Within r²SCAN, InSb (Cmcm) (-1% biaxial strain in the (100) plane) is found to have a distance from indium to the furthest atom in its first coordination sphere of 3.891 Å and a strain along the (100) plane normal of 0.394 %.
Within HSE06+D3, InSeCl7 (P1, No. 1) (at 2 GPa) is found to have a distance from indium to the furthest atom in its first coordination sphere of 2.384 Å and a volume strain ε_V of -14.18 %.
Ni4CuAgIn6 (P2/m) (+2.4% uniaxial strain along [100]) was studied in r²SCAN, where its distance from indium to the furthest atom in its first coordination sphere equals 3.234 Å and its mean lateral strain ε_lat equals -0.721 %.
ordered Hf2In0.5Ga0.5 (Cmmm, No. 65) (+2.4% uniaxial strain along [010]) was studied in r²SCAN, where its distance from indium to the furthest atom in its first coordination sphere equals 2.981 Å and its mean lateral strain ε_lat equals -0.988 %.